Simulation summary

hexagonal CuLa₃GeSe₇ in P6₃, point defect La_Ge, growth conditions most conducive to defect formation
functional: r²SCAN+rVV10 with HSE06 band edges
defect formation enthalpy with the Fermi energy at midgap: 2.07 eV

monoclinic Cu₃POSe₃(010) surface in Cm, Cu-terminated, with Se beneath, from the bulk band edges
functional: HSE06
IP: 5.71 eV

B-type Sc2O3 in C2/m, interstitial O
functional: DD-RSH-CAM
(2+/1+) charge transition level above the VBM: 1.54 eV
(2+/1+) charge transition level below the CBM: 4.89 eV
(1+/0) charge transition level above the VBM: 1.62 eV
(1+/0) charge transition level below the CBM: 4.81 eV
(0/2-) charge transition level above the VBM: 3.19 eV
(0/2-) charge transition level below the CBM: 3.24 eV

wurtzite ZnO, nearest-neighbor Sn_Zn–Li_Zn pair
functional: HSE06
remark: Li_Zn probably holds its hole too weakly here
Eb ((Li_Zn–Sn_Zn)¹⁺ from Li_Zn¹⁻ + Sn_Zn²⁺, positive = bound): 1.11 eV

monoclinic RuAg₂F₈(001) surface in C2/m, AgF₂-terminated, with 2 F beneath
functional: r2SCAN
outward displacement of the outermost Ag atoms relative to the slab centre: -0.06 Å

orthorhombic Zn₂HgS₃(100) surface in Fdd2, S-terminated, with HgZn₂S beneath
functional: r2SCAN
surface energy σ: 0.42 J m-2

Li2TaNbO6 in R3, interstitial H, in the growth that favours it most
functional: r²SCAN with HSE06 band edges
defect formation enthalpy with the Fermi energy at midgap: -0.01 eV

monoclinic FePS in P2₁/c, point defect O_S, growth conditions most conducive to defect formation
functional: r²SCAN with HSE06 band edges
remark: further charges may be stable
defect formation enthalpy with the Fermi energy at midgap: 2.40 eV

orthorhombic CrN(011) surface in Immm, terminated by a half-occupied layer of Cr, with N beneath
functional: r2SCAN
outward displacement of the outermost Cr atoms relative to the slab centre: -0.33 Å

tetragonal Bi₂OS₂ in P4/nmm, single O ↔ S site swap, charge: 0
functional: r²SCAN+rVV10
antisite pair formation energy (nearby sites): 2.01 eV

La2MgNi2 in P4/mbm, (100) surface, ending in Mg over Ni and, on the other side, ending in Ni over La
functional: r2SCAN
averaged surface energy E_surf: 0.99 J m-2
average isotropic surface stress (positive = tensile): 1.1 N/m

SrIn2P2 in P63/mmc, N on P's site
functional: r²SCAN+rVV10 with HSE06 band edges
no. of unpaired electrons for defect charge 0: 0.00
no. of unpaired electrons for defect charge -1: 1

triclinic Zr₃La₄O₁₂ in P1, point defect Ni_Zr, 1a position with (x, y, z) = (0.84, 0.7, 0.46)
functional: r²SCAN with HSE06 band edges
(2-/3-) charge transition level above the VBM: 3.96 eV
(2-/3-) charge transition level below the CBM: 1.51 eV
(3-/4-) charge transition level above the VBM: 4.80 eV
(3-/4-) charge transition level below the CBM: 0.67 eV

tetragonal DyPS₄ in I4₁/acd, point defect As_S, Wyckoff position 32g (0.09, 0.11, 0.0)
functional: r²SCAN with HSE06 band edges
remark: further charges may be stable
zero-phonon transition energy for electron capture by the q = 0 defect: 1.71 eV
dFC (electron capture, initial charge state 0): 0.98 eV
⟨ħω⟩ (e⁻ capture, initial q = 0): 27 meV
lower bound on the Huang–Rhys factor S for electron capture in charge state 0: 37.0
classical electron capture barrier ΔEb (initial charge 0): 0.14 eV
luminescence peak if a centre of charge 0 captures an electron radiatively: 0.73 eV

Hf0.5Zn0.5Rh in Pm-3m, random alloy
functional: r2SCAN
mean separation between nearest-neighbor hafnium and rhodium atoms: 2.72 Å
mean separation between nearest-neighbor zinc and rhodium atoms: 2.69 Å

zinc-blende ZnS, interstitial Mg (Mgᵢ) diffusion, charge state +2
functional: RPA+ on HSE06's orbitals
remark: this method missed its lab check
activation energy for 3D migration: 0.97 eV

orthorhombic Mg₂GeSiN₄ in Pmn2₁, point defect Ge_Si, growth conditions most conducive to defect formation
functional: r²SCAN with HSE06 band edges
E_form at the VBM (q = 0): 0.06 eV

Cu2Sb2Se5 in C2/m
functional: r²SCAN+rVV10
energy of exfoliation: 21.6 meV Å⁻²
energy cost per atom of exfoliating a layer: 61 meV/atom
interlayer binding energy for an energetically more favourable stacking: 22.3 meV Å⁻²
monolayer density of states at the Fermi level: 0.49 per eV per atom
monolayer work function: 5.57 eV

monoclinic Ge₃F₈(102̄) surface in P2₁/c, GeF-terminated, with F beneath, from the bulk band edges
functional: r²SCAN+rVV10
CBM depth below vacuum: 2.63 eV

tetragonal SiSe₂ in I4/mcm, point defect B_Si
functional: HSE06
(0/1-) charge transition level above the VBM: 0.84 eV
(0/1-) charge transition level below the CBM: 1.67 eV

Nb₅Se₂Sb₂ in I4/m, random solid solution
functional: r2SCAN
mean separation between nearest-neighbor niobium and selenium atoms: 2.71 Å
mean separation between nearest-neighbor niobium and antimony atoms: 2.84 Å

tetragonal Rh₅CrMg₂B₂(110) surface in P4/mbm, terminated by a half-occupied layer of Cr, with MgRh₂ beneath
functional: r2SCAN
surface energy σ: 2.01 J m-2

orthorhombic TiNaCsO₃ in Cmcm, point defect Va_Na
functional: HSE06
remark: further charges may be stable
(1+/0) charge transition level above the VBM: 0.53 eV
(1+/0) charge transition level below the CBM: 4.63 eV
(0/1-) charge transition level above the VBM: 0.86 eV
(0/1-) charge transition level below the CBM: 4.31 eV

orthorhombic NbS₈P₂(001) surface in Cmce, S-terminated, with 2 S beneath
functional: r²SCAN+rVV10
surface energy σ: 0.10 J m-2